At the HSE06 on r2SCAN geometries level, cubic diamond (Fd-3m) with 3.12% substitution of C by As (dopant density 5.5×10²¹ cm⁻³) (periodically doped with neutral impurities, r2SCAN cell parameters from before doping, excluding SOC) (remark: this method missed its lab check; the Fermi level is uncertain) shows a Fermi level above the valence band edge of 5.436 eV.
According to DFT-r2SCAN, the F-43m phase of AlAs with Te-for-As substitution at 6.25% of the As positions (doping level 1.4×10²¹ cm⁻³) (periodically doped with neutral impurities, r2SCAN cell parameters from before doping, excluding SOC) (remark: the same calculation in HSE06 missed its lab check) has a Fermi level above the valence band edge of 2.283 eV, an optical effective mass of the electrons of 0.437 m_e and a unscreened plasma energy of 2.08 eV.